Computed values

## Ga(NMe2)3 adsorbed on bare wurtzite ZnO(10-10), adsorbed as the whole molecule, 0.75 per square nanometre
r²SCAN+rVV10 results
remark: not checked against measurements; counts from the monomer, though the vapour can be largely dimers
E$_{slab}$+ads − E$_{slab}$ − E$_{ads}$,free: -3.46 eV

## acetone adsorbed on bare Co(0001), coverage 1.19 per nm², intact
r²SCAN+rVV10 results
remark: this method missed its lab check
E$_{slab}$+ads − E$_{slab}$ − E$_{ads}$,free: -1.19 eV

## SiH3(NEt2) adsorbed on fluorinated monoclinic HfO2(-111), with 18.3 F per nm², adsorbed as the whole molecule, 0.76 per square nanometre
ωB97M-V//r²SCAN+rVV10 results
remark: not checked against measurements; the surface is metastable, as it has a lower form; a bond of the surface opens
E$_{slab}$+ads − E$_{slab}$ − E$_{ads}$,free: -0.85 eV

## C$_{2}$H$_{4}$ adsorbed on unsupported graphene, adsorbed as the whole molecule, 0.77 per square nanometre
rev-vdW-DF2//r²SCAN+rVV10 results
E$_{slab}$+ads − E$_{slab}$ − E$_{ads}$,free: -0.19 eV

## Al(C$_{2}$H$_{5}$)$_{2}$I adspecies on the Al termination of CuAl$_{2}$(001) (theta phase)
RPBE//rev-vdW-DF2 results
remark: the same calculation in rev-vdW-DF2 missed its lab check
chemisorption or physisorption energy (negative if bound): -0.56 eV
formation energy (reference phases: Al(s), CH$_{4}$(g), HI(g), H$_{2}$(g)): 1.67 eV

## SOCl2 adsorbed on α-cristobalite SiO2(101) with 4.9 single silanols per nm², coverage 0.61 per nm², intact
ωB97M-V//r²SCAN+rVV10 results
remark: the same calculation in r2SCAN+rVV10 missed its lab check
E$_{slab}$+ads − E$_{slab}$ − E$_{ads}$,free: -0.56 eV

## O2 adsorbed on Ir(111), with a quarter layer of O in fcc hollows (2×2), coverage 0.98 per nm², intact
vdW-DF2 results
remark: not checked against measurements
E$_{slab}$+ads − E$_{slab}$ − E$_{ads}$,free: -1.01 eV

## AlMeCl2 adsorbed on bare Rh(111), adsorbed as the whole molecule, 1.01 per square nanometre
vdW-DF2 results
remark: the same calculation in r2SCAN+rVV10 missed its lab check; counts from the monomer, though the vapour can be largely dimers
E$_{slab}$+ads − E$_{slab}$ − E$_{ads}$,free: -1.07 eV

## CH$_{3}$ adsorbed on clean Si(100)-(2×2), primitive cell, buckled dimers, adsorbed as the whole molecule, 0.85 per square nanometre
r²SCAN+rVV10 results
remark: this method missed its lab check
E$_{slab}$+ads − E$_{slab}$ − E$_{ads}$,free: -3.11 eV

## fluorinated α-Al$_{2}$O$_{3}$(0001) (15.3 bridging F/nm²) with adsorbed HfCl$_{4}$, adsorbed as the whole molecule, 0.73 per square nanometre
RPA+rSE@PBEsol//r²SCAN+rVV10 results
remark: not checked against measurements
E$_{slab}$+ads − E$_{slab}$ − E$_{ads}$,free: -0.31 eV

## RuF4 adsorbed on Al-terminated RuAl(100) precovered with 7.4 C per nm², 1.07 nm² cell
r²SCAN+rVV10//rev-vdW-DF2 results
remark: the same calculation in rev-vdW-DF2 missed its lab check on clean surfaces; the surface itself rearranges; the layer rearranges into a lower form than its reference; the layer has a lower arrangement that the search missed; the search may have missed a lower arrangement of the layer
chemisorption or physisorption energy (negative if bound): -7.09 eV
change in adsorption energy relative to the clean surface (positive = weaker binding): 1.40 eV

## fluorine adatom on the (100) face of CoSi with both cobalt and silicon in the terminating layer
optB88-vdW//rev-vdW-DF2 results
remark: the same calculation in rev-vdW-DF2 missed its lab check
chemisorption or physisorption energy (negative if bound): -5.02 eV
E$_{f}$ (vs. HF(g), H$_{2}$(g)): -1.22 eV

## adsorbed Al(Me-amd)Cl$_{2}$ on RhAl(110) with Al/Rh termination, Me-amd: N,N'-dimethylacetamidinate
rev-vdW-DF2 results
remark: this method missed its lab check
chemisorption or physisorption energy (negative if bound): -1.82 eV
formation energy (reference states: Al(s), CH$_{4}$(g), NH$_{3}$(g), HCl(g), H$_{2}$(g)): -0.87 eV

## chd adsorbed on Al-terminated Al3Ti(110), chd: 1,3-cyclohexadiene
rev-vdW-DF2 results
remark: this method missed its lab check
chemisorption or physisorption energy (negative if bound): -0.79 eV
E$_{f}$ (vs. CH$_{4}$(g), H$_{2}$(g)): 5.76 eV

## O$_{2}$* on rutile SnO$_{2}$(110) fluorinated with 4.7 on-top and 4.7 bridging F per nm², adsorbed as the whole molecule, 0.78 per square nanometre
RPBE-D3//r²SCAN+rVV10 results
remark: not checked against measurements; the gap nearly closes, so it's sensitive to the cell and method; depends on the slab's thickness
E$_{slab}$+ads − E$_{slab}$ − E$_{ads}$,free: -0.12 eV

## Sn(NMe2)4 adsorbed on TiN(111), with a full layer of O in the places of the next N, and H on one O in three, coverage 1.08 per nm², intact
rev-vdW-DF2 results
remark: not checked against measurements; an idealized termination; at best metastable, as a reacted form is lower in r2SCAN+rVV10
E$_{slab}$+ads − E$_{slab}$ − E$_{ads}$,free: -0.71 eV

## SiCl$_{4}$ on AlN(10$\bar{1}$0) with every surface Al bonded to one F and every surface N bonded to one H, adsorbed as the whole molecule, 1.08 per square nanometre
rev-vdW-DF2//r²SCAN+rVV10 results
remark: not checked against measurements
E$_{slab}$+ads − E$_{slab}$ − E$_{ads}$,free: -0.38 eV

## ethanol vapor adsorbed on unpassivated W(110), adsorbed as the whole molecule, 0.88 per square nanometre
rev-vdW-DF2 results
remark: the same calculation in r2SCAN+rVV10 missed its lab check
E$_{slab}$+ads − E$_{slab}$ − E$_{ads}$,free: -0.97 eV

## SiMe3(NEt2) adsorbed on 4H-SiC(0001), with one OH on each top Si atom, adsorbed as the whole molecule, 1.02 per square nanometre
HSE06-D3//r²SCAN+rVV10 results
remark: not checked against measurements; an idealized termination
E$_{slab}$+ads − E$_{slab}$ − E$_{ads}$,free: -0.63 eV

## H2O adsorbed on bare Cu(111), coverage 1.14 per nm², intact
RPBE results
remark: the same calculation in r2SCAN+rVV10 missed its lab check
E$_{slab}$+ads − E$_{slab}$ − E$_{ads}$,free: -0.03 eV

## H$_{2}$O/hydroxylated m-ZrO$_{2}$($\bar{1}$11), bridging OH density 4.5 nm⁻², adsorbed as the whole molecule, 0.75 per square nanometre
r²SCAN+rVV10 results
remark: not checked against measurements; a bond of the surface opens
E$_{slab}$+ads − E$_{slab}$ − E$_{ads}$,free: -1.23 eV

## Si(OEt)4 adsorbed on amorphous Si3N4 with 4.3 NH2 and 4.3 NH per nm², adsorbed as the whole molecule, 0.86 per square nanometre
ωB97M-V//r²SCAN+rVV10 results
remark: not checked against measurements; one small patch, and a learned potential made the glass; the surface is metastable, as it has a lower form
E$_{slab}$+ads − E$_{slab}$ − E$_{ads}$,free: -1.08 eV

## atomic F adsorbed on GaN(10-10), with one OH on each top Ga and one H on each top N, coverage 1.01 per nm²
rev-vdW-DF2//r²SCAN+rVV10 results
remark: not checked against measurements; a bond of the surface opens
E$_{slab}$+ads − E$_{slab}$ − E$_{ads}$,free: -2.05 eV
adsorption energy relative to ½ F$_{2}$: -0.87 eV

## c-C(CH$_{2}$CH$_{3}$)CH$_{2}$CH$_{2}$CH$_{2}$CH$_{2}$CH/Ru(10$\bar{1}$5)
rev-vdW-DF2 results
remark: this method missed its lab check
chemisorption or physisorption energy (negative if bound): -2.13 eV
E$_{f}$ (vs. CH$_{4}$(g), H$_{2}$(g)): 4.20 eV

## Ti(NMe2)4 adsorbed on bare Ge(100), with buckled dimers (p(2×2)), adsorbed as the whole molecule, 0.78 per square nanometre
rev-vdW-DF2//r²SCAN+rVV10 results
remark: the same calculation in r2SCAN+rVV10 missed its lab check
E$_{slab}$+ads − E$_{slab}$ − E$_{ads}$,free: -1.63 eV

## XeF2 adsorbed on fluorinated β-Ga2O3(010), with 2.9 terminal F and 8.7 bridging F per nm², coverage 0.73 per nm², intact
rev-vdW-DF2//r²SCAN+rVV10 results
remark: not checked against measurements; the surface is metastable, as it has a lower form
E$_{slab}$+ads − E$_{slab}$ − E$_{ads}$,free: -0.98 eV

## GaMe3 adsorbed on chlorinated rutile TiO2(110), with 2.6 terminal Cl and 2.6 bridging Cl per nm², coverage 0.87 per nm², intact
RPBE-D3//r²SCAN+rVV10 results
remark: not checked against measurements; depends on the slab's thickness; at best metastable, as a reacted form is lower in r2SCAN+rVV10
E$_{slab}$+ads − E$_{slab}$ − E$_{ads}$,free: -0.74 eV

## Si(nPr)Cl3 adsorbed on bare Mo(110), adsorbed as the whole molecule, 0.89 per square nanometre
r²SCAN+rVV10 in VASP results
remark: this method missed its lab check; at best metastable, as a reacted form is lower in r2SCAN+rVV10
E$_{slab}$+ads − E$_{slab}$ − E$_{ads}$,free: -1.03 eV

## CH3CCH adsorbed on Co/Si-terminated CoSi2(110)
RPBE//rev-vdW-DF2 results
remark: the same calculation in rev-vdW-DF2 missed its lab check
chemisorption or physisorption energy (negative if bound): -1.69 eV
E$_{f}$ (vs. CH$_{4}$(g), H$_{2}$(g)): 3.27 eV

## EtSH adsorbed on hydroxylated hexagonal La2O3(0001), with 10.0 OH per nm², coverage 0.83 per nm², intact
HSE06-D3//r²SCAN+rVV10 results
remark: not checked against measurements; one of several forms of this termination; the surface is metastable, as it has a lower form; at best metastable, as a reacted form is lower in r2SCAN+rVV10
E$_{slab}$+ads − E$_{slab}$ − E$_{ads}$,free: -0.70 eV

## atomic Cl adsorbed on the clean RuO$_{2}$(110) surface, coverage of 0.85 nm⁻²
RPBE results
remark: the same calculation in r2SCAN+rVV10 missed its lab check; the slab's magnetism is unchecked
E$_{slab}$+ads − E$_{slab}$ − E$_{ads}$,free: -2.43 eV
adsorption energy relative to ½ Cl$_{2}$: -1.13 eV

## Si$_{2}$H$_{6}$(ads) on NbSi$_{2}$(10$\bar{1}$2) with Si termination
rev-vdW-DF2 results
remark: this method missed its lab check; some starts fell apart, so it may be short-lived
chemisorption or physisorption energy (negative if bound): -0.98 eV
E$_{f}$ (vs. SiH$_{4}$(g), H$_{2}$(g)): -0.87 eV